amorphous InGaZnO4 of low density (4.75 g/cm³), O atom (bonded to 1 In, 1 Ga and 1 Zn; to 2 In and 1 Ga without the defect; 3.34 Å from the defect) at an O vacancy (charge 0; the missing O was bonded to 3 In and 1 Ga; nearest metals In at 1.6 Å, In at 2.2 Å, In at 2.5 Å, Ga at 2.6 Å and Zn at 3.4 Å); HSE06 on r2SCAN geometries (remark: such values missed their lab check; a learned potential made the glass); quadrupole coupling C_Q of ¹⁷O: 4.64 MHz